Computed values

When an In atom (with a share of the trapped electrons; neighbours O at 2.13, 2.16 and 2.22 Å; nearest metal In at 3.09 Å; 1.66 Å from the defect) at an O vacancy (charge 0; the missing O was bonded to 2 In and 2 Zn; nearest metals In at 1.7 Å, In at 2.0 Å, Zn at 2.1 Å, Zn at 2.5 Å and In at 3.6 Å) in indium zinc oxide (amorphous, 1 In per 1 Zn) is calculated with r2SCAN (remark: not checked against measurements; a learned potential made the glass; with the core hole its sign may differ), the In 1s binding energy shift in the initial-state approximation, relative to the In mean in the pristine film is 0.43 eV and the In 1s binding energy shift in the initial-state approximation, relative to the same atom without the defect is 0.03 eV.
We ran r2SCAN on an In atom (bonded to 6 O; to 5 O without the defect; 2.63 Å from the defect) at interstitial H (charge +1; as a hydroxyl; nearest metals In at 2.6 Å, In at 2.6 Å, In at 2.6 Å, In at 2.7 Å and Zn at 2.8 Å) in indium zinc oxide (amorphous, 2 In per 1 Zn) (remark: not checked against measurements; a learned potential made the glass; includes a lasting rearrangement of the glass; without the cell's charged background, about 0.2 eV higher per unit of positive charge; with the core hole its sign may differ) and found that its In 1s binding energy shift in the initial-state approximation, relative to the In mean in the pristine film is 0.06 eV and its In 1s binding energy shift in the initial-state approximation, relative to the same atom without the defect is 0.03 eV.
We ran r2SCAN on an In atom (with a share of the trapped electrons; neighbours O at 2.21, 2.26, 2.34 and 2.54 Å; nearest metal Ga at 3.19 Å; 1.75 Å from the defect) at an O vacancy (charge 0; the missing O was bonded to 1 In, 1 Ga and 1 Zn; nearest metals In at 1.8 Å, Ga at 2.5 Å, Zn at 2.6 Å, Zn at 2.7 Å and In at 3.3 Å) in a-In–Ga–Zn–O with cation ratio In:Ga:Zn = 3:2:1 (remark: not checked against measurements; a learned potential made the glass; it may ionize in a larger cell; with the core hole its sign may differ) and found that its In 1s binding energy shift in the initial-state approximation, relative to the In mean in the pristine film is 0.16 eV and its In 1s binding energy shift in the initial-state approximation, relative to the same atom without the defect is -0.09 eV.
We ran r2SCAN on an In atom (bonded to 4 O; 3.95 Å from the defect) at interstitial H (charge -1; as H on metal; nearest metals In at 1.8 Å, In at 2.3 Å, In at 2.4 Å, In at 3.6 Å and In at 3.7 Å) in amorphous In-Zn oxide (In:Zn = 5:1) (remark: not checked against measurements; a learned potential made the glass; usually not the lowest form at this charge; includes a lasting rearrangement of the glass; without the cell's charged background, about 0.2 eV higher per unit of positive charge; with the core hole its sign may differ) and found that its In 1s binding energy shift in the initial-state approximation, relative to the In mean in the pristine film is 0.21 eV and its In 1s binding energy shift in the initial-state approximation, relative to the same atom without the defect is 0.03 eV.
We ran r2SCAN on an In atom (with a share of the trapped electrons; neighbours O at 2.18, 2.23, 2.24, 2.29 and 2.47 Å; nearest metal In at 2.87 Å; 3.51 Å from the defect) at interstitial H (charge -1; as a hydroxyl; nearest metals Ga at 2.4 Å, In at 2.5 Å, In at 2.7 Å, In at 2.7 Å and In at 2.8 Å) in indium gallium oxide (amorphous, 2 In per 1 Ga) (remark: not checked against measurements; a learned potential made the glass; metals trap two of the electrons, and in HSE06 such forms are almost never as stable as charge +1; without the cell's charged background, about 0.2 eV higher per unit of positive charge; with the core hole its sign may differ) and found that its In 1s binding energy shift in the initial-state approximation, relative to the In mean in the pristine film is 0.34 eV and its In 1s binding energy shift in the initial-state approximation, relative to the same atom without the defect is 0.43 eV.
We ran r2SCAN on an In atom (bonded to 6 O; 2.93 Å from the defect) at interstitial H (charge +1; as a hydroxyl; nearest metals In at 2.4 Å, In at 2.6 Å, In at 2.6 Å, In at 2.8 Å and In at 2.9 Å) in indium gallium oxide (amorphous, 3 In per 1 Ga) (remark: not checked against measurements; a learned potential made the glass; without the cell's charged background, about 0.2 eV higher per unit of positive charge; with the core hole its sign may differ) and found that its In 1s binding energy shift in the initial-state approximation, relative to the In mean in the pristine film is 0.06 eV and its In 1s binding energy shift in the initial-state approximation, relative to the same atom without the defect is 0.19 eV.
When an In atom (bonded to 4 O and 2 H; to 4 O without the defect; 1.82 Å from the defect) at an O vacancy holding two H (charge 0; as two H on metals; the missing O was bonded to 1 In and 3 Zn; nearest metals Zn at 1.8 Å, In at 1.8 Å, Zn at 2.2 Å, Zn at 2.7 Å and In at 3.2 Å) in indium zinc oxide (amorphous, 1 In per 2 Zn) is calculated with r2SCAN (remark: not checked against measurements; a learned potential made the glass; with the core hole its sign may differ), the In 1s binding energy shift in the initial-state approximation, relative to the In mean in the pristine film is 0.11 eV and the In 1s binding energy shift in the initial-state approximation, relative to the same atom without the defect is -0.28 eV.
We ran r2SCAN on an In atom (bonded to 5 O and 1 H; to 6 O without the defect; 2.06 Å from the defect) at an O vacancy holding two H (charge 0; as two H on metals; the missing O was bonded to 4 In; nearest metals In at 2.2 Å, In at 2.3 Å, In at 2.4 Å, In at 2.8 Å and Zn at 3.0 Å) in amorphous In-Ga-Zn oxide (In:Ga:Zn = 2:1:3) (remark: not checked against measurements; a learned potential made the glass; with the core hole its sign may differ) and found that its In 1s binding energy shift in the initial-state approximation, relative to the In mean in the pristine film is 0.16 eV and its In 1s binding energy shift in the initial-state approximation, relative to the same atom without the defect is 0.42 eV.
When an In atom (with a share of the trapped electrons; neighbours O at 2.08, 2.10, 2.15 and 2.20 Å; nearest metal In at 2.77 Å; 2.77 Å from the defect) at interstitial H (charge -1; as a hydroxyl; nearest metals Ga at 2.5 Å, In at 2.5 Å, In at 2.7 Å, In at 2.7 Å and In at 2.8 Å) in indium gallium oxide (amorphous, 1 In per 1 Ga) is calculated with r2SCAN (remark: not checked against measurements; a learned potential made the glass; it may ionize in a larger cell; metals trap two of the electrons, and in HSE06 such forms are almost never as stable as charge +1; includes a lasting rearrangement of the glass; without the cell's charged background, about 0.2 eV higher per unit of positive charge; with the core hole its sign may differ), the In 1s binding energy shift in the initial-state approximation, relative to the In mean in the pristine film is 0.31 eV and the In 1s binding energy shift in the initial-state approximation, relative to the same atom without the defect is 0.44 eV.
When an In atom (bonded to 4 O; to 5 O without the defect; 3.29 Å from the defect) at an O vacancy with one H 2.1 Å away (charge -1; as H on metal; the missing O was bonded to 3 In; the metals nearest to the vacant site are In at 1.8 Å, In at 2.1 Å, In at 2.5 Å, In at 3.7 Å and In at 3.7 Å) in a-In–Ga–Zn–O with cation ratio In:Ga:Zn = 3:1:2 is calculated with r2SCAN (remark: not checked against measurements; a learned potential made the glass; the structure isn't a minimum in HSE06; it may ionize in a larger cell; metals trap two of the electrons, and in HSE06 such forms are almost never as stable as charge +1; without the cell's charged background, about 0.2 eV higher per unit of positive charge; with the core hole its sign may differ), the In 1s binding energy shift in the initial-state approximation, relative to the In mean in the pristine film is 0.17 eV and the In 1s binding energy shift in the initial-state approximation, relative to the same atom without the defect is 0.25 eV.
When an In atom (bonded to 6 O; 3.96 Å from the defect) at interstitial H (charge +1; as a hydroxyl; nearest metals Ga at 2.5 Å, Zn at 2.5 Å, Zn at 2.6 Å, In at 2.8 Å and Ga at 3.0 Å) in a-In–Ga–Zn–O with cation ratio In:Ga:Zn = 1:2:1 is calculated with r2SCAN (remark: not checked against measurements; a learned potential made the glass; without the cell's charged background, about 0.2 eV higher per unit of positive charge; with the core hole its sign may differ), the In 1s binding energy shift in the initial-state approximation, relative to the In mean in the pristine film is 0.11 eV and the In 1s binding energy shift in the initial-state approximation, relative to the same atom without the defect is 0.03 eV.
We ran r2SCAN on an In atom (with a share of the trapped electrons; neighbours O at 2.08, 2.11, 2.14 and 2.30 Å; nearest metal In at 2.86 Å; 1.54 Å from the defect) at an O vacancy (charge 0; the missing O was bonded to 4 In; nearest metals In at 1.5 Å, In at 1.9 Å, In at 2.4 Å, In at 2.6 Å and In at 3.7 Å) in a-In–Ga–Zn–O with cation ratio In:Ga:Zn = 10:1:1 (remark: not checked against measurements; a learned potential made the glass; includes a lasting rearrangement of the glass; with the core hole its sign may differ) and found that its In 1s binding energy shift in the initial-state approximation, relative to the In mean in the pristine film is 0.13 eV and its In 1s binding energy shift in the initial-state approximation, relative to the same atom without the defect is 0.55 eV.
We ran r2SCAN on an In atom (bonded to 5 O; to 6 O without the defect; 2.36 Å from the defect) at an O vacancy holding one H (charge -1; as H on metal; the missing O was bonded to 2 In and 1 Ga; nearest metals In at 1.6 Å, Ga at 2.4 Å, In at 2.4 Å, Ga at 2.8 Å and Zn at 3.1 Å) in a-In–Ga–Zn–O with cation ratio In:Ga:Zn = 2:3:1 (remark: not checked against measurements; a learned potential made the glass; metals trap two of the electrons, and in HSE06 such forms are almost never as stable as charge +1; without the cell's charged background, about 0.2 eV higher per unit of positive charge; with the core hole its sign may differ) and found that its In 1s binding energy shift in the initial-state approximation, relative to the In mean in the pristine film is 0.16 eV and its In 1s binding energy shift in the initial-state approximation, relative to the same atom without the defect is 0.34 eV.
When an In atom (bonded to 6 O; 3.95 Å from the defect) at interstitial H (charge +1; as a hydroxyl; nearest metals Zn at 2.5 Å, In at 2.6 Å, In at 2.6 Å, In at 3.3 Å and Zn at 3.4 Å) in a-In–Ga–Zn–O with cation ratio In:Ga:Zn = 4:1:1 is calculated with r2SCAN (remark: not checked against measurements; a learned potential made the glass; without the cell's charged background, about 0.2 eV higher per unit of positive charge; with the core hole its sign may differ), the In 1s binding energy shift in the initial-state approximation, relative to the In mean in the pristine film is -0.10 eV and the In 1s binding energy shift in the initial-state approximation, relative to the same atom without the defect is -0.05 eV.
We ran r2SCAN on an In atom (neighbours O at 2.06, 2.09, 2.11, 2.16 and 2.18 Å; nearest metal Zn at 3.07 Å) in amorphous In-Ga-Zn oxide (In:Ga:Zn = 1:3:6) (defect-free, quenched sample 8) (remark: not checked against measurements; a learned potential made the glass) and found that its In 1s binding energy shift in the initial-state approximation, relative to the In mean in the pristine film is 0.08 eV.
We ran r2SCAN on an In atom (bonded to 5 O; to 6 O without the defect; 2.37 Å from the defect) at an O vacancy (charge +2; the missing O was bonded to 3 In and 1 Ga; nearest metals Ga at 2.3 Å, In at 2.3 Å, In at 2.4 Å, In at 2.7 Å and Ga at 2.9 Å) in indium gallium oxide (amorphous, 1 In per 2 Ga) (remark: not checked against measurements; a learned potential made the glass; without the cell's charged background, about 0.2 eV higher per unit of positive charge; with the core hole its sign may differ) and found that its In 1s binding energy shift in the initial-state approximation, relative to the In mean in the pristine film is 0.45 eV and its In 1s binding energy shift in the initial-state approximation, relative to the same atom without the defect is 0.11 eV.